DFT results

Formula & Space group & System & Method & Result \\
\hline
4H-SiC & P6$_3$mc, No. 186 & Ga on the Si site paired with vanadium on the Si site, 4H polytype, charge -1, spin 1/2, on the hexagonal site of Si and the quasi-cubic site of Si, about Cs symmetry, nucleus: C with 3 Si at 1.87 Å and 1 V at 1.97 Å, 1.97 Å from the atom with the most spin, mean of 2 alike & HSE06 hybrid DFT & carbon-13 contact hyperfine coupling -17.7 MHz; ¹³C anisotropic hyperfine parameter b (A∥ = a + 2b) 0.94 MHz; local spin population from Voronoi analysis -0.013 electrons; PAW-sphere s spin population of the atom -0.003 electrons; spin-up minus spin-down p occupation in the atom's PAW sphere -0.018 electrons \\
C & Fd$\bar{3}$m, No. 227 & S$_{C}$-Si$_{C}$ associate, charge -1, spin 1/2, about Cs symmetry, nucleus: C with 4 C at 1.50 to 1.57 Å, 1.5 Å from the atom with the most spin & DD-PBE0 on HSE06 geometries & carbon-13 contact hyperfine coupling 37.9 MHz; ¹³C anisotropic hyperfine parameter b (A∥ = a + 2b) 1.08 MHz; local spin population from Voronoi analysis 0.007 electrons \\